Calculated properties

gaseous Se(OH)2⁺, doublet, cation of: dihydroxoselenium; ωB97X-D3(BJ); net atomic charge of selenium in the Hirshfeld scheme: 0.78 e; min. Hirshfeld charge, single OH ligand: 0.10 e; highest sum of O and H Hirshfeld charges within one hydroxo ligand: 0.12 e; Hirshfeld spin density on Se: 0.69; minimum Hirshfeld spin population ρ_s of an individual OH ligand: 0.15; maximum integrated Hirshfeld spin density on one hydroxyl ligand: 0.16
gaseous SeS⁺, doublet, cation of: selenium monosulfide; ωB97X-D3(BJ); net atomic charge of selenium in the Hirshfeld scheme: 0.60 e; net atomic charge of sulfur in the Hirshfeld scheme: 0.40 e; Hirshfeld spin density on Se: 0.54; Hirshfeld spin density on S: 0.46
gaseous SeOBr, name: bromooxoselenium; ωB97X-D3(BJ); net atomic charge of selenium in the Hirshfeld scheme: 0.36 e; net atomic charge of oxygen in the Hirshfeld scheme: -0.28 e; net atomic charge of bromine in the Hirshfeld scheme: -0.08 e; Hirshfeld spin density on Se: 0.53; Hirshfeld spin density on O: 0.42; Hirshfeld spin density on Br: 0.05
gaseous Se(OH)(OMe)⁻, doublet, anion of: hydroxo(methoxo)selenium; ωB97X-D3(BJ); net atomic charge of selenium in the Hirshfeld scheme: -0.17 e; hydroxo ligand Hirshfeld charge q(OH): -0.37 e; Hirshfeld charge on the methoxy ligand: -0.46 e; Hirshfeld spin density on Se: 0.69; Hirshfeld fragment spin population ρ_spin of the hydroxo ligand: 0.15; Hirshfeld spin pop. on OMe: 0.16
gaseous Se(OH)(OiPr), name: hydroxo(isopropoxo)selenium; ωB97X-D3(BJ); net atomic charge of selenium in the Hirshfeld scheme: 0.20 e; hydroxo ligand Hirshfeld charge q(OH): -0.11 e; total Hirshfeld charge of the OCH(CH₃)₂ fragment: -0.10 e
gaseous SeBr4⁻, doublet, anion of: selenium tetrabromide; ωB97X-D3(BJ); net atomic charge of selenium in the Hirshfeld scheme: 0.22 e; lowest Hirshfeld partial charge on any Br atom: -0.33 e; maximum Hirshfeld partial charge among the Br atoms: -0.28 e; Hirshfeld spin density on Se: 0.42; lowest Hirshfeld atomic spin density among the Br atoms: 0.11; highest bromine atomic spin population (Hirshfeld): 0.18
gaseous Se(OH)2⁻, doublet, anion of: dihydroxoselenium; ωB97X-D3(BJ); net atomic charge of selenium in the Hirshfeld scheme: -0.24 e; Hirshfeld charge per hydroxo ligand: -0.38 e; Hirshfeld spin density on Se: 0.70; Hirshfeld spin population per hydroxo ligand: 0.15
gaseous SeO2Br2⁺, doublet, cation of: dibromodioxoselenium; ωB97X-D3(BJ) (remark: the ion is at best metastable); net atomic charge of selenium in the Hirshfeld scheme: 0.66 e; lowest Hirshfeld partial charge on any O atom: -0.20 e; maximum Hirshfeld partial charge among the O atoms: -0.02 e; lowest Hirshfeld partial charge on any Br atom: 0.26 e; maximum Hirshfeld partial charge among the Br atoms: 0.29 e; Hirshfeld spin density on Se: 0.02